Si (Fd-3m), niobium on the silicon site at the undissociated screw dislocation, Burgers vector 1/2⟨110⟩, line along ⟨110⟩, core structure: glide set, reconstructed with a double period, one defect per 15.4 Å of line by r²SCAN -> shortest bond length of Nb at the dislocation core in the 0 charge state 2.45 Å, Loewdin partial charge of the niobium atom at the dislocation core, for overall defect charge 0 0.42 e, Hirshfeld moment on the Nb atom at the dislocation core (q = 0) 0.63 μ_B, lowest-energy site to core center distance (q = 0) 1.1 Å, Voronoi excess volume, before segregation, of its most favourable core site at charge 0 4.5 %